Simulation summary

Compound	Symmetry	Case	Method	Volume per atom [Å³ per atom]
Zn2InSb2	I4/mmm	+1.2% biaxial strain in the (110) plane	r2SCAN+SOC	26